DFT results

With PET-OMat-S (machine-learned potential), we obtain for TiZrHf6N2 in No. 123 (ordered, space group P4/mmm, 67% unlike pairs) a volume of 18.0 Å³/atom.